r2SCAN gives CaRuGe2 in P21/m a free-carrier plasma energy without interband screening of 3.70 eV, a minimum unscreened plasma energy over polarizations of 2.92 eV, a ħω of the lowest plasmon of 16.21 eV, a solar-weighted absorptance of an optically thick sample of 50 %, a visible light transmittance of a 10 nm film of 31 % and a bandwidth of hyperbolic dispersion of 0.00 eV.

GW (G0W0@r²SCAN) gives Al2Ge2O7 in C2/c a calculated band gap E_g of 7.01 eV.

r2SCAN gives NiGeAs in Pmn21 a Bader volume averaged over Ni sites of 12.0 Å³, a Bader volume averaged over Ge sites of 16.5 Å³ and a Bader volume averaged over As sites of 18.4 Å³.

r²SCAN+rVV10 gives CuClF10 in P21/c an elastic constant C44 of 8.0 GPa, an elastic constant C55 of 5.8 GPa, an elastic constant C66 of 8.6 GPa, an elastic constant C15 of -1.3 GPa, an elastic constant C25 of 2.8 GPa and an elastic constant C35 of -0.8 GPa.

r2SCAN gives Li2AuCd2 in C2/m an imaginary part of the interband dielectric function at 0.5 eV of 61, an imaginary part of the interband dielectric function at 0.75 eV of 33, an imaginary part of the interband dielectric function at 1 eV of 19, an imaginary part of the interband dielectric function at 1.25 eV of 14, an imaginary part of the interband dielectric function at 1.5 eV of 12 and an imaginary part of the interband dielectric function at 2 eV of 8.0.

r²SCAN+rVV10 predicts that C11H14O3S2 in P21 has a modulus of rigidity (G) of 3.7 GPa, a Young's modulus of 10.1 GPa, a transverse contraction ratio of 0.35, a density of 1.47 g/cm^3, a bulk modulus B of 11.2 GPa and an A_U of 1.6.

r2SCAN predicts that La2MgAg in P4/mmm has an imaginary part of the interband dielectric function at 0.5 eV of 55, an imaginary part of the interband dielectric function at 0.75 eV of 41, an imaginary part of the interband dielectric function at 1 eV of 30, an imaginary part of the interband dielectric function at 1.25 eV of 26, an imaginary part of the interband dielectric function at 1.5 eV of 24 and an imaginary part of the interband dielectric function at 2 eV of 13.

r2SCAN gives Sr8Pd2Au in C2/m a density of electronic states at ε_F of 0.64 per eV per atom.

HSE06 gives CsAg2CeBr6 in R3 a calculated band gap E_g of 3.18 eV.

r²SCAN+rVV10 predicts that Cs2RhBr6 in Fm-3m has a cell volume per atom of 32.5 Å³ per atom.

r2SCAN predicts that bismuth tantalate in C2/c has a bismuth electric field gradient (V_zz) of 28.4 ×10²¹ V/m², a Bi-site field-gradient asymmetry parameter of 0.09, a Bi quadrupolar coupling constant C_Q (absolute value) of 290 MHz, a highest ν_NQR(Bi) of 48.3 MHz, a tantalum electric field gradient (V_zz) of 17.0 ×10²¹ V/m² and a Ta-site field-gradient asymmetry parameter of 0.10.

r2SCAN gives La2Mg3Ga2 in C2/m a Ga quadrupolar coupling constant C_Q (absolute value) of 37.0 MHz and a highest ν_NQR(Ga) of 18.5 MHz.

r2SCAN predicts that BaP8 in P-1 has a band gap E_g neglecting spin-orbit coupling (r2SCAN) of 1.02 eV.

r2SCAN predicts that Ca2Ni3CuSn4 in P-4m2 has a cell volume per atom of 19.9 Å³ per atom.

r2SCAN gives LaCuSi2 in Cmcm a Bader volume averaged over La sites of 21.3 Å³, a Bader volume averaged over Cu sites of 14.7 Å³ and a Bader volume averaged over Si sites of 19.5 Å³.

r2SCAN predicts that Mg2PtGe2 in C2/m has an elastic constant C44 of 17.6 GPa, an elastic constant C55 of 61.8 GPa, an elastic constant C66 of 26.4 GPa, an elastic constant C15 of 6.8 GPa, an elastic constant C25 of 16.2 GPa and an elastic constant C35 of -2.4 GPa.